ωB97M-V/SMD//B3LYP-D4 run on silicon nitride Si-N scission by HF2⁻ with NH4⁺ (aqueous, cluster model Si(NH2)3-NH2), microsolvated by 3 additional H2O, c(preassociated etchant) = 1 mol/L, associative path (remark: this method missed its lab check) finished: product complex (PC) electronic energy relative to infinitely separated reactants = -153.5 kJ mol⁻¹
ωB97M-V/SMD//B3LYP-D4 run on H3O⁺-assisted B–O bond scission by aqueous HF in the B(OH)2–OSi(OH)3 cluster model of borosilicate glass, microsolvated by 3 additional H2O, c(preassociated etchant) = 1 mol/L, associative path (remark: this method missed its lab check) finished: product complex (PC) electronic energy relative to infinitely separated reactants = -52.6 kJ mol⁻¹